CO adsorbed on bare Ru(0001), coverage 0.99 per nm², intact
functional: rev-vdW-DF2
shortest bond from adsorbate C to surface Ru: 1.89 Å